thermal ALD of RuSi on Ru/Si-terminated CsCl-type RuSi(110) from Ru(dmbd)(CO)3, then SiCl4, then H2, doses: 10 Pa for 2 s then 100 Pa for 10 s then 100 Pa for 10 s, with 5 s purges, dmbd: 2,3-dimethylbutadiene
functional: a mean-field microkinetic model on r2SCAN+rVV10//rev-vdW-DF2 (worse than guessing on published processes)
remark: this model missed its lab check; growth from the precursor alone may be false; the model has no sink for the precursor's carbon, so any that stays limits growth; some by-products' volatility is assumed; no growth of RuSi, with solid SiO2 favoured; that may be false, as this functional puts deposition too far uphill
net number of Ru atoms deposited per unit area per cycle at 100 °C: 0.00 atoms/nm²
net number of Si atoms deposited per unit area per cycle at 100 °C: 0.00 atoms/nm²

gaseous V(iPr)Cl3, name: trichloro(isopropyl)vanadium
functional: ωB97X-D3(BJ)
ZPE: 2.642 eV

decomposition of adsorbed CCCC to adsorbed CCC and adsorbed atomic carbon on the Ru(0001) surface
functional: optB88-vdW//rev-vdW-DF2
remark: the same calculation in rev-vdW-DF2 missed its lab check
forward barrier Ea,fwd, referenced to the adsorbed reactant: 1.07 eV

surface-bound SiH on the (211) facet of iridium, slab area 1.09 × 10⁻¹⁴ cm² per cell
functional: r2SCAN+rVV10//rev-vdW-DF2
remark: at best metastable in rev-vdW-DF2; a forced packing, past saturation
average formation energy per adsorbate at a coverage of 16.4 nm⁻², relative to gas-phase SiH4 and H2: -1.27 eV

gaseous GeMe3(Me-amd)⁺, doublet, cation of: (N,N'-dimethylacetamidinato)trimethylgermane
functional: ωB97X-D3(BJ)
center–ligand internuclear distance R(Ge–C): 1.937 Å
shortest Ge–N bond length (central atom to ligand): 2.017 Å
longest Ge–N distance from the central atom to a ligand: 2.868 Å
smallest angle subtended at germanium by two bonded carbon atoms: 111 °
largest ∠C–Ge–C: 118 °
smallest angle between Ge–C and Ge–N bonds at the same Ge atom: 79 °

hexagonal InPdLu in P-62m, (10-11) surface orientation, in-plane transport direction orthogonal to [-12-10], no grain boundaries, purely diffuse surface scattering
functional: r2SCAN + a Boltzmann size-effect model
remark: not checked against measurements; its bulk resistivity comes from a calculation that missed its lab check; the phonons aren't converged
film resistivity ρ at t = 5 nm, T = 295 K: 79.1 μΩ cm
film resistivity ρ at t = 10 nm, T = 295 K: 63.0 μΩ cm
film resistivity ρ at t = 20 nm, T = 295 K: 55.3 μΩ cm

reaction Mo(N(CH3)2)4* + H* → Mo(N(CH3)2)3* + HN(CH3)2* on Mo(110) precovered with 11.4 H per nm², slab area 1.75 × 10⁻¹⁴ cm² per cell
functional: harmonic transition-state theory on rev-vdW-DF2
remark: this method missed its lab check on clean surfaces' barriers; may be too fast, as any rise to the separated fragments isn't counted
log10(kf/s⁻¹) at 200 °C, per site at unit coverages: -1.9
log10(kf/s⁻¹) at 300 °C, per site at unit coverages: 0.7
log10(kf/s⁻¹) at 400 °C, per site at unit coverages: 2.5

EtCpH adsorbed on Co(0001), EtCpH: 1-ethylcyclopentadiene
functional: optB88-vdW//rev-vdW-DF2
remark: the same calculation in rev-vdW-DF2 missed its lab check on binding energies
harmonic Gibbs free energy of adsorption at 10 Pa and 200 °C: -0.28 eV
harmonic Gibbs free energy of adsorption at 10 Pa and 300 °C: 0.01 eV
harmonic Gibbs free energy of adsorption at 10 Pa and 400 °C: 0.30 eV

gas-phase dissociative ionization e⁻ + Si(vinyl)F → SiF⁺ + C2H3 + 2 e⁻
functional: CCSD(T)//ωB97X-D3(BJ)
remark: not checked against measurements
thermochemical reaction threshold ΔE(0 K): 11.02 eV

the gas-phase dissociation SnH2(NMe2)2⁺ → SnH(NMe2)2⁺ + H
functional: ωB97M-V//ωB97X-D3(BJ)
remark: not checked against measurements
energy of dissociation at 0 K: 2.09 eV

substitutional Na on the W site in freestanding 2H-WS2 monolayer
functional: HSE06 hybrid DFT
remark: a charge is only barely stable; such values missed their lab check
(−/2−) charge transition level above the VBM: 2.30 eV
(−/2−) charge transition level below the CBM: 0.06 eV
ε(-1/-2) vs. vacuum: -3.81 eV

isolated neutral Sb–I atom pair, lowest-energy electronic solution found, vs. two non-interacting atoms
functional: scalar-relativistic LDA
remark: not checked against measurements
E_int at R = 0.35 Å: 9742.1 eV
E_int at R = 0.4 Å: 6829.5 eV
E_int at R = 0.45 Å: 4932.7 eV
E_int at R = 0.5 Å: 3646.3 eV
E_int at R = 0.6 Å: 2049.6 eV
E_int at R = 0.7 Å: 1210.8 eV

gaseous Ga(OH), name: hydroxogallium
functional: ωB97M-V without VV10//ωB97X-D3(BJ)
remark: not checked against measurements
rotationally averaged electronic polarisability in the static limit: 5.81 Å^3

the gas-phase ligand exchange SiH3N(CH3)2 + SiH3N(CH3)2 → SiH2(N(CH3)2)2 + SiH4
functional: transition-state theory with Eckart tunneling on PBE0-D3(BJ)//ωB97X-D3(BJ)
remark: not checked against measurements
log10 of the bimolecular rate constant in cm³/(molecule·s) at 100 °C (high-pressure limit): -25.2
log10 of the bimolecular rate constant in cm³/(molecule·s) at 200 °C (high-pressure limit): -23.3
log10 of the bimolecular rate constant in cm³/(molecule·s) at 300 °C (high-pressure limit): -22.1
log10 of the bimolecular rate constant in cm³/(molecule·s) at 400 °C (high-pressure limit): -21.2

the gas-phase reaction Ir(acac)(chd) → Ir(chd) + acac, acac: acetylacetonato, chd: 1,3-cyclohexadiene
functional: a collision-limit estimate on ωB97M-V//PBE0-D3(BJ)
remark: not checked against measurements
upper limit of log10 k∞ (k∞ in s⁻¹) at 200 °C: -33.7
upper limit of log10 k∞ (k∞ in s⁻¹) at 300 °C: -24.1
upper limit of log10 k∞ (k∞ in s⁻¹) at 400 °C: -17.3

methylated a-SiO2 representing SiOCH, with surface densities of 2.8 nm⁻² for Si-CH3 and 1.4 nm⁻² for OH, reaction O-H* + CoCp(CO)2 → O-Co(CO)2* + CpH (CoCp(CO)2 = dicarbonyl(cyclopentadienyl)cobalt) at a full inhibitor layer of bis(dimethylamino)dimethylsilane (bound by SiMe2(NMe2)2 + H* → SiC4H12N* + C2H7N; 0.7 per nm²), 1.45 nm² supercell, gas pressure 10 Pa
functional: transition-state theory on optB88-vdW//r2SCAN+rVV10
remark: not checked against measurements; one patch of a glass that a learned potential made; the slab may have a lower form; with estimated vibrations
common logarithm of the net per-site reaction rate in s⁻¹ at 150 °C, competition from other reactions ignored: -16.5
common logarithm of the net per-site reaction rate in s⁻¹ at 250 °C, competition from other reactions ignored: -12.6
common logarithm of the net per-site reaction rate in s⁻¹ at 350 °C, competition from other reactions ignored: -10.2